Calculated properties

Calculations on the initial uptake of tricarbonyl(trimethylenemethane)ruthenium after the inhibitor acetic acid (100 Pa; a layer with a one-molecule gap in each cell wherever it stays) on amorphous Si3N4 bearing 4.3 NH2 and 4.3 NH nm⁻² compared with amorphous SiO2 bearing 4.1 OH nm⁻² (10 Pa precursor partial pressure) with transition-state theory on HSE06-D3(BJ)//r²SCAN+rVV10 (no better than guessing on published processes) (remark: r2SCAN+rVV10 missed its lab check on sticking probabilities; first steps on ideal surfaces, not a film's selectivity; one patch of a glass that a learned potential made; the limits are for a further step that takes 1 s or no time; the reference surface relaxed to a lower form; the slab has a lower form; this approach missed its lab check on selectivity; uptake on Si3N4 may be too low) yield a lower bound on log10 of the Si3N4:SiO2 uptake-rate ratio at 150 °C of -3.0, a lower bound on log10 of the Si3N4:SiO2 uptake-rate ratio at 250 °C of -2.8, an upper limit of log10 of the uptake rate on Si3N4 over that on SiO2 at 150 °C of -1.2 and an upper limit of log10 of the uptake rate on Si3N4 over that on SiO2 at 250 °C of 1.6.